ZrBe13 (Fm-3c): calculated and measured properties

Band gap. Experiment gives 0 eV (a metal, no gap). Calculations give 0.00 eV with r²SCAN and 0.00 eV with r²SCAN+rVV10.

Shear modulus. Experiment gives 131 GPa (D2_3). Calculations give 141 GPa with r²SCAN.

Bulk modulus. Measurements give 122 GPa (D2_3). Calculations give 127 GPa with r²SCAN.

Density. In the lab it is 2.72 g/cm³ (X-ray), 2.73 g/cm³ (298 K) and 2.7 g/cm³ (ceramic, 298 K). Calculations give 2.78 g/cm³ with r²SCAN+rVV10 and 2.77 g/cm³ with r²SCAN.

Young's modulus. Measurements give 289 GPa (293 K) and 324 GPa (ceramic, 298 K). Calculations give 308 GPa with r²SCAN.